{"formula": "MnPt2Ni3", "sg": "Pmmm, #47", "case": "at 8 GPa", "xc": "DFT-r2SCAN", "N(E) within ~0.2 eV of E_F [states/eV per atom]": 0.785, "near-E_F spin polarization [%]": -39.28, "largest local spin magnetic moment μ_spin [μ_B]": 3.570}
{"formula": "MnAl2PbO6", "sg": "R3, #146", "xc": "GAM", "remark": "not the ground state", "volume per atom [Å³ per atom]": 10.9}
{"formula": "VTe3", "sg": "Cmcm, #63", "case": "at 1 GPa", "xc": "r2SCAN+D3(BJ)", "volume per atom [Å³ per atom]": 24.0}
{"formula": "ScHfAu4Si2", "sg": "Amm2", "case": "-0.8% biaxial strain in the (001) plane", "xc": "DFT-HSE06", "volume per atom [Å³ per atom]": 17.3}
{"formula": "Y2PdZn", "sg": "P4/mmm, #123", "xc": "SevenNet-l3i5 (machine-learned potential)", "remark": "without LO-TO splitting", "ω_max(Γ) [cm-1]": 162}
{"formula": "Ti5WRu4", "sg": "P4/mmm, #123", "case": "on the lattice of V5WRu4", "xc": "DFT-r2SCAN", "elastic stiffness c33 [GPa]": 528.0, "elastic stiffness c44 [GPa]": 114.2, "Poisson's ratio from the Hill-averaged bulk and shear moduli": 0.315, "aggregate compressional wave velocity V_P [km/s]": 6.886, "polycrystalline shear wave velocity [km/s]": 3.580, "elastic Debye temperature θ_D [K]": 500.3}
{"formula": "ordered Al0.25In0.75Br3", "sg": "C2, #5", "xc": "sX-LDA", "calculated band gap [eV]": 3.51}
{"formula": "In3Se", "sg": "R-3m, #166", "xc": "DFT-HSE06", "formation energy per atom [eV per atom]": -0.22}
{"formula": "Ta3WAl12", "sg": "Immm, #71", "case": "+3% biaxial strain in the (001) plane", "xc": "SCAN", "calculated band gap [eV]": 0.00}
{"formula": "MnCoCd2", "sg": "P4/mmm, #123", "xc": "rVV10", "bulk modulus [GPa]": 94}
{"formula": "Ba2Ni3O5", "sg": "Immm, #71", "case": "on the lattice of Ba2Cu3O5", "xc": "DFT-PBEsol", "remark": "doubtful: two programs disagree under PBEsol", "largest local spin magnetic moment μ_spin [μ_B]": 0.728}
{"formula": "AsTe", "sg": "Fm-3m, #225", "case": "+1.2% shear strain between [001] and [110]", "xc": "DFT-PBEsol", "calculated band gap [eV]": 0.00}